| compound | symmetry | case | functional | remark | substitution energy [eV] |
|---|---|---|---|---|---|
| InNaSe₂ | R3̄m, rhombohedral | P_Se center, 1 of 14 replaced | SevenNet-l3i5 (machine-learned potential) | - | 1.54 |
| Hg₂Cd₂S₃Se | R3m, rhombohedral | In_Hg center (next to 3 S and 1 Se), 1 of 8 replaced | PBE | - | -0.62 |
| LiO | P6̄2m, hexagonal | N_O center (site 2 of 2), 1 of 18 replaced | PBE | doubtful: it includes the strain energy of another functional's geometry | 3.35 |
| NaLiHg | P-6m2 | Ag substituting for Li, 1 in 12 | PET-OMAD-S (machine-learned potential) | - | 0.08 |
| InBP2 | R3m | Te substituting for P (4-fold site), 1 in 14 | LAK | doubtful: it includes the strain energy of another functional's geometry | 2.50 |
| Ba₂OI₂ | Ibam, orthorhombic | Cl_O center, 1 of 10 replaced | LDA | - | 2.30 |
| B₃N₂P | P3m1, trigonal | Ge_P center, 1 of 4 replaced | r²SCAN | - | 2.39 |
| AlNi₄As₃ | P6̄m2, hexagonal | Hg_Al center, 1 of 4 replaced | SevenNet-0 (machine-learned potential) | - | 1.43 |
| SiGe | Pnma, orthorhombic | Sb_Ge center, 1 of 16 replaced | PBE | doubtful | 0.86 |
| GeSi₃O₈ | Pmmm, orthorhombic | In_Si center (site 2 of 3), 1 of 12 replaced | PBEsol | doubtful | 6.46 |
| Sn₃Si₃N₈ | P6̄, hexagonal | O_N center (next to 3 Si), 1 of 16 replaced | MACE-MPA-0 (machine-learned potential) | - | -2.46 |
| L10 NiCu | P4/mmm, tetragonal | Pd_Ni center, 1 of 16 replaced | PBE | doubtful: it includes the strain energy of another functional's geometry | -0.15 |
| Ge₃Si₃N₈ | P6̄, hexagonal | C_N center (next to 2 Ge and 1 Si), 1 of 16 replaced | MACE-MPA-0 (machine-learned potential) | - | 2.66 |
| In₆PAs₅ | P3m1, trigonal | Se_As center (site 2 of 5), 1 of 20 replaced | r2SCAN+D3(BJ)-ATM | doubtful | -0.04 |
| CaGeSi | Cm | Ga substituting for Si, 1 in 12 | r²SCAN | doubtful: it includes the strain energy of another functional's geometry | -0.20 |
| PtPdTe4 | P-3m1 | Se substituting for Te (next to 3 Pt), 1 in 16 | PBE | doubtful: it includes the strain energy of another functional's geometry | 0.10 |